DFT results

cubic Laves phase LuIr2; rev-vdW-DF2; formation energy from the elements: -0.79 eV per atom
monoclinic Na2In2GeSe6 in Cc, #9; HSE; formation energy from the elements: -0.81 eV per atom